Computed values

reaction SiF3-OHf(OH)3 + HF2⁻ (aqueous Si–O cleavage, Hf silicate cluster model), 3 further explicit waters, etchant at 1 mol/L, associative path
functional: PBE0-D3(BJ)/SMD//B3LYP-D4
remark: this method missed its lab check; includes the metal's uptake of water; the metal may hold too few waters; forms with a further bridge, which can be much lower, were left out
relative free energy ΔG of the adduct INT3 at 25 °C with the separated reactants as reference: -67.4 kJ/mol
G_rel of the 4th TS (Si–O bond-breaking step, 25 °C, separated reactants as reference): -16.0 kJ/mol
Gibbs energy ΔG of the post-reactive complex relative to the reactants at infinite separation (25 °C): -58.9 kJ/mol